{"formula": "ZrTa₂C₃", "sg": "No. 71", "xc": "PBEsol", "electronic density of states near the Fermi level (within about 0.4 eV) [states/eV per atom]": 0.287, "orientationally averaged unscreened plasma frequency [eV]": 6.689, "direction-averaged ρλ [10⁻¹⁶ Ω m²]": 9.145, "mixing energy relative to TaC and ZrC in the Fm3̄m structure [meV/atom]": -27.38}
{"formula": "Al2PAs", "sg": "P3m1", "case": "(11-20) surface, 7.9 Å film", "xc": "PBE", "γ_surf [J/m²]": 0.69}
{"formula": "WMoSSe3", "sg": "P3m1", "case": "neutral Se-on-W antisite, under -2% of biaxial strain in the (0001) plane, 24-atom cell", "xc": "PBEsol0", "remark": "doubtful", "M_tot per cell [μ_B]": 0.500, "maximum site-projected spin moment [μ_B]": 0.183}
{"formula": "TiO₂ (titanium dioxide)", "sg": "No. 62", "case": "substitutional vanadium on the titanium site, 1 of 8 replaced", "xc": "PBE", "ΔE_sub [eV]": 2.24}
{"formula": "Zr₂Al", "sg": "No. 140", "case": "neutral interstitial nitrogen (Nᵢ), supercell size: 24 atoms", "xc": "PBE", "displacement d_max of the most displaced host atom [Å]": 0.113}
{"formula": "SnSi₂Ge₃", "sg": "No. 156", "case": "(112̄0) slab, 8.1 Å slab, dangling bonds saturated with H", "xc": "PBEsol", "ionisation energy [eV]": 4.52}
{"formula": "CoAg", "sg": "No. 187", "case": "(112̄0) slab, 9.2-Å-thick slab", "xc": "LDA", "average nearest-neighbor distance ⟨dNN⟩ [Å]": 2.417, "film thickness measured between the outermost atomic centers [Å]": 8.389, "shortest interatomic distance [Å]": 2.191}
{"formula": "AuCuSn₂", "sg": "No. 164", "case": "(101̄0) slab, 11.2-Å-thick slab", "xc": "PBE", "work function [eV]": 4.30}
{"formula": "YMnAl", "sg": "P4/nmm", "case": "(100) surface, 10.5 Å film", "xc": "LDA", "electronic density of states near the Fermi level (within about 0.2 eV) [states/eV per atom]": 1.052, "spin polarisation in the vicinity of the Fermi level [%]": -21.95, "maximum site-projected spin moment [μ_B]": 2.490}
{"formula": "rutile-type iridium oxide", "case": "(110) slab, 12.6-Å-thick slab", "xc": "PBE", "remark": "doubtful: it includes the strain energy of another functional's geometry", "γ_surf [J/m²]": 1.43}
{"formula": "lonsdaleite (carbon)", "sg": "No. 194", "case": "substitutional arsenic atom (AsC), 1 of 72 replaced", "lab value": "undoped C (diamond, Fd-3m): band gap = 5.5 eV (298 K)", "xc": "PBEsol", "theoretical widest DOS gap near the Fermi level EF [eV]": 2.704, "theoretical energy separation between the highest filled and lowest empty states [eV]": 0.000}
{"formula": "Sn₄SSe₇", "sg": "No. 6", "case": "atomically thin sheet, 1-layer", "xc": "r2SCAN+D3(BJ)-ATM", "remark": "doubtful", "EA [eV]": 5.25}
{"formula": "InGaO₃", "sg": "No. 148", "case": "(0001) slab, 18.8-Å-thick slab", "xc": "PBEsol", "average nearest-neighbor distance ⟨dNN⟩ [Å]": 1.988, "film thickness measured between the outermost atomic centers [Å]": 16.73, "shortest interatomic distance [Å]": 1.919}
{"formula": "zinc-blende SiGe", "sg": "F-43m", "case": "neutral Ge interstitial, 54-atom cell", "lab value": "Si0.5Ge0.5 (alloy, amorphous): optical gap = 1.43 eV (film, hydrogenated a-Si,Ge:H, about 50 at.% Ge, magnetron sputtered, Tauc plot)", "xc": "HSE06", "theoretical widest DOS gap near the Fermi level EF [eV]": 0.939, "theoretical energy separation between the highest filled and lowest empty states [eV]": 0.939}
{"formula": "PtZnGa2Al2", "sg": "R3m", "case": "neutral Ga vacancy (4-fold site), 24-atom cell, from the pure elements", "xc": "PBE", "remark": "doubtful: it includes the strain energy of another functional's geometry", "formation energy [eV]": 0.84}
{"formula": "MnSnO₃ (manganese metastannate)", "sg": "No. 161", "xc": "PBE+U", "remark": "not the ground state", "maximum site-projected spin moment [μ_B]": 4.527}